DFT results

With HSE06, we obtain for a (100)-oriented Pt$_2$Au surface (I4/mmm) (7.0 Å film) a vacuum work function of 4.94 eV.

With HSE06, we obtain for $\mathrm{H_{i}}^{×}$ in RbNaPtF$_6$ (P312) (27-atom cell) a calculated widest band gap in the vicinity of the Fermi level of 3.316 eV, a calculated E$_{LUMO}$ − E$_{HOMO}$ of 3.316 eV, a net magnetic moment of the simulation cell (spin only) of 1 μ_B and a maximum site-projected spin moment of 0.656 μ_B.

With PBEsol, we obtain for PtNi$_2$Al$_3$ (P$\bar{3}$m1) a density of states within about 0.4 eV of the Fermi energy of 0.422 states/eV per atom.

With r2SCAN+rVV10, we obtain for PdCoSb4 (P21/c) a density of states within about 0.4 eV of the Fermi energy of 0.452 states/eV per atom.